Crystal; Symmetry; System; Functional; Remark; Result
YOF; P21/c; electrons; HSE06 with spin–orbit coupling; -; highest power factor over relaxation time (with a coefficient of at least 100 microvolt per K, 900 K) 16 ×10¹⁰ W/(m K² s)
Mg2HfTiN4; P2/m; holes; r²SCAN with spin–orbit coupling; The undoped crystal's own electrons and holes change the coefficient by 10 μV/K or more up to 10¹⁸ per cm³ at 900 K, and the second set's often at heavier doping and lower temperature too. Those values hang on the gap, and on giving electrons and holes the same relaxation time. r2SCAN usually makes a gap too narrow. HSE06 gives these bands a gap of 1.54 eV; highest power factor over relaxation time (with a coefficient of at least 100 microvolt per K, 300 K) 9.4 ×10¹⁰ W/(m K² s)
β-iron tetraphosphide; -; electrons; r²SCAN with spin–orbit coupling; The undoped crystal's own electrons and holes change the coefficient by 10 μV/K or more up to 10¹⁸ per cm³ at 900 K, and the second set's often at heavier doping and lower temperature too. Those values hang on the gap, and on giving electrons and holes the same relaxation time. r2SCAN usually makes a gap too narrow; "highest power factor over relaxation time (300 K) 22 ×10¹⁰ W/(m K² s); highest power factor over relaxation time (600 K) 53 ×10¹⁰ W/(m K² s); highest power factor over relaxation time (900 K) 79 ×10¹⁰ W/(m K² s)"
Na2U2SiO8F2; I41/amd; electrons; r²SCAN with spin–orbit coupling; The electrons are so heavy that they may hop rather than move in bands, which the calculation assumes; "highest power factor over relaxation time (300 K) 4.7 ×10¹⁰ W/(m K² s); highest power factor over relaxation time (600 K) 3.3 ×10¹⁰ W/(m K² s); highest power factor over relaxation time (900 K) 2.5 ×10¹⁰ W/(m K² s)"